Computed values

According to optB88-vdW, Hf_Ni^× in hafnium nickel silicide (HfNi4Si2) [P42/mnm] (28-atom cell) has a N(E) within ~0.4 eV of E_F of 0.679 states/eV per atom.
According to HSE06, a vanadium dopant on a Mo site in tantalum tungsten molybdenum phosphide (TaWMoP3) [P-6m2] (1 in 6) has a N(E) within ~0.4 eV of E_F of 0.359 states/eV per atom.
According to r2SCAN, As substituting for Sb in Ba2Au4Ga3Sb [P-4m2] (1 in 4) has a N(E) within ~0.4 eV of E_F of 0.468 states/eV per atom.
According to vdW-DF2, HfRu2FeC [C2/m] has a N(E) within ~0.4 eV of E_F of 0.495 states/eV per atom.
According to HSE12, lanthanum rhodium phosphide (LaRh2P2) [P3221] has a N(E) within ~0.4 eV of E_F of 0.423 states/eV per atom.
According to PBEsol+D3(BJ), Al_Ga in intermetallic SrMgZnGa2 [I-4m2] (25% Al) has a N(E) within ~0.4 eV of E_F of 0.424 states/eV per atom.
At the EV93 level, intermetallic Mn4FeNi15 [P4/mmm] shows a N(E) within ~0.4 eV of E_F of 0.848 states/eV per atom, a spin polarization ratio near the Fermi energy of -8.44 % and a maximum local spin moment of 3.322 μ_B.
According to r2SCAN, EuB3O6 [C2/c] has a N(E) within ~0.4 eV of E_F of 0.198 states/eV per atom, a spin polarization ratio near the Fermi energy of 88.58 % and a maximum local spin moment of 5.863 μ_B.
According to PBEsol, Va_Nb^× (site 1 of 5) in intermetallic Nb12Pd3In [Pmmm] (32-atom cell) has a N(E) within ~0.4 eV of E_F of 1.053 states/eV per atom.
According to r2SCAN+SOC, Nb48Te15Br [Pm-3] has a N(E) within ~0.4 eV of E_F of 0.520 states/eV per atom.
According to HSE06, intermetallic Hf3Sc3Ru4Ni2 [I4/mmm] has a N(E) within ~0.4 eV of E_F of 0.275 states/eV per atom and a mixing energy relative to Sc3Ru2Ni and Hf3Ru2Ni in the P4/mmm structure of -67.12 meV/atom.
According to PBEsol, Sc_In^× (site 2 of 2) in intermetallic Sc4NiIn3 [P4/mmm] (32-atom cell) (remark: doubtful: the cells may be in different spin or electronic states, so their differences needn't come from the stated change) has a N(E) within ~0.4 eV of E_F of 0.764 states/eV per atom, a spin polarization ratio near the Fermi energy of 1.27 %, a total magnetization of the cell of 0.524 μ_B and a maximum local spin moment of 0.309 μ_B.
At the PBEsol level, Bi_Nb in scandium niobium oxide (Sc3NbO) [R-3m] (1 in 7) shows a N(E) within ~0.4 eV of E_F of 0.865 states/eV per atom.
According to TM, AuCu2SbS4 [Fmm2] has a N(E) within ~0.4 eV of E_F of 0.241 states/eV per atom.
At the HISS level, Ru_Cu^× (site 3 of 3) in intermetallic RuCu3Zn4 [P4/mmm] (32-atom cell) shows a N(E) within ~0.4 eV of E_F of 0.261 states/eV per atom.
At the r2SCAN level, ordered Hf0.2Ti0.8C [I4/mmm] shows a N(E) within ~0.4 eV of E_F of 0.140 states/eV per atom.
At the PBEsol level, Ge_B in BaB2VO6 [R-3] (1 in 8) shows a N(E) within ~0.4 eV of E_F of 0.326 states/eV per atom, a spin polarization ratio near the Fermi energy of 99.63 %, a total magnetization of the cell of 5 μ_B and a maximum local spin moment of 1.204 μ_B.
According to HSE06, Sn_In (site 3 of 3) in intermetallic La3In5 [Cmcm] (1 in 20) has a N(E) within ~0.4 eV of E_F of 0.547 states/eV per atom.
At the rSCAN level, yttrium iridium boride (YIr3B2) [P6/mmm] shows a N(E) within ~0.4 eV of E_F of 0.325 states/eV per atom.
According to HSE06, Sb_Bi in palladium bismuth manganese oxide (Pd3Bi2MnO8) [P-1] (1 in 4) has a N(E) within ~0.4 eV of E_F of 0.026 states/eV per atom, a spin polarization ratio near the Fermi energy of 47.49 %, a total magnetization of the cell of 6 μ_B and a maximum local spin moment of 2.848 μ_B.
According to HSE06, Al_Ru^× (site 2 of 2) in intermetallic Ru3CoNi2Al6 [I4/mmm] (24-atom cell) has a N(E) within ~0.4 eV of E_F of 0.215 states/eV per atom.
According to HSE06, lanthanum rhodium zinc phosphide (La2Rh3ZnP4) [P-4m2] has a N(E) within ~0.4 eV of E_F of 0.277 states/eV per atom.
At the PBEsol level, Mg_Ag^× in intermetallic Mg8YAg4 [C2/m] (26-atom cell) shows a N(E) within ~0.4 eV of E_F of 0.493 states/eV per atom.
According to LDA, S_Se (site 2 of 4) in molybdenum vanadium selenide (Mo3VSe8) [Pmm2] (6.25% S) has a N(E) within ~0.4 eV of E_F of 0.346 states/eV per atom.